compound & space group & functional & volume [Å^3/atom] \\
\hline
RbLiMgO2 & C2/m & r²SCAN & 13.9 \\